{"formula": "ScAl", "sg": "Pm-3m", "case": "Bi on Al's site", "xc": "optB86b-vdW on r2SCAN geometries", "remark": "not checked against measurements", "solution energy (against bulk Bi and bulk Al) [eV]": 0.98}
{"formula": "Nb2N", "sg": "P-31m", "case": "interstitial Rh", "xc": "r2SCAN", "remark": "not checked against measurements; a lower, disordered structure isn't counted", "solution energy (against bulk Rh) [eV]": 5.13}
{"formula": "HfN", "sg": "Fm-3m", "case": "Zr on Hf's site", "xc": "PBEsol on r2SCAN geometries", "remark": "not checked against measurements", "solution energy (against bulk Zr and bulk Hf) [eV]": -0.16}
{"formula": "TiTaN2", "sg": "I41/amd", "case": "interstitial Be, an ordered alloy", "xc": "optB86b-vdW on r2SCAN geometries", "remark": "not checked against measurements", "solution energy (against bulk Be) [eV]": 3.78}
{"formula": "Mo3Si", "sg": "Pm-3n, No. 223", "case": "one Br atom captured by the Si monovacancy, Br neighboring 12 Mo, incl. Si vacancy formation, μ_Br from HBr with H2 as product, μ_Si from pure Si", "xc": "r2SCAN", "remark": "not checked against measurements", "solution energy (without zero-point energy) [eV]": 6.13, "solution energy (with zero-point energy) [eV]": 6.12}
{"formula": "ZrN", "sg": "Fm-3m, No. 225", "case": "Be_N", "xc": "PBEsol on r2SCAN geometries", "remark": "not checked against measurements", "solution energy (against bulk Be and N2) [eV]": 5.07}
{"formula": "WC", "sg": "P-6m2, No. 187", "case": "Ga_i", "xc": "PBEsol on r2SCAN geometries", "remark": "not checked against measurements", "solution energy (against bulk Ga) [eV]": 8.04}
{"formula": "Nb", "sg": "Im-3m, No. 229", "case": "Hf_Nb", "xc": "RPBE on r2SCAN geometries", "remark": "not checked against measurements", "solution energy (against bulk Hf) [eV]": 0.26}
{"formula": "RhAl", "sg": "Pm-3m, No. 221", "case": "La_Al", "xc": "PBEsol on r2SCAN geometries", "remark": "not checked against measurements", "solution energy (against bulk La and bulk Al) [eV]": 3.41}
{"formula": "borosilicate glass with an atomic ratio B:Si = 4:15 (modeled as Si30B8O72)", "case": "one N2 molecule, most favorable site in one cell, center to nearest glass atom 3.22 Å before insertion, shortest contact after insertion 3.06 Å for N–O", "xc": "rev-vdW-DF2 on r2SCAN+rVV10 geometries", "remark": "not checked against measurements; the glass is a bond-switching model", "solution energy (from the free gas, negative if bound) [eV]": -0.28}
{"formula": "excess Au atom dissolved in fluorosilicate glass (SiOF) at 7% F", "case": "charge q = +2, E_F − E_VBM = E_g/2, mean of the per-cell minimum-energy sites", "xc": "DD-PBE0 on r2SCAN geometries", "remark": "not checked against measurements; the glass is a bond-switching model", "solution energy (against a free Au atom) [eV]": 3.35}
{"formula": "Ni3Si", "sg": "Pm-3m, No. 221", "case": "Pd_i", "xc": "RPBE on r2SCAN geometries", "remark": "not checked against measurements; it pushes an atom of Ni off its site", "solution energy (against bulk Pd) [eV]": 3.32}
{"formula": "IrSi", "sg": "Pnma", "case": "La on Ir's site", "xc": "r2SCAN", "remark": "not checked against measurements", "solution energy (against bulk La and bulk Ir) [eV]": 2.84}
{"formula": "RuSi", "sg": "Pm-3m, No. 221", "case": "Li_Ru", "xc": "RPBE on r2SCAN geometries", "remark": "not checked against measurements", "solution energy (against bulk Li and bulk Ru) [eV]": 1.63}
{"formula": "NbB2", "sg": "P6/mmm, No. 191", "case": "one O atom captured by the B monovacancy, O with 1 neighboring B, incl. vacancy formation, μ_O from H2O with H2 released, μ_B from pure B", "xc": "r2SCAN", "remark": "not checked against measurements; the real crystal is probably full of vacancies, unlike this ideal one", "solution energy (without zero-point energy) [eV]": 3.33, "solution energy (with zero-point energy) [eV]": 3.11}
{"formula": "NNb", "sg": "P-6m2, No. 187", "case": "gold on the nitrogen site, rich limits set by the pure elements or spontaneous vacancies, ignoring other compounds", "xc": "optB86b-vdW on r2SCAN geometries", "remark": "not checked against measurements", "solution energy (Nb-rich, Au from bulk Au) [eV]": 8.22, "solution energy (N-rich, Au from bulk Au) [eV]": 10.89}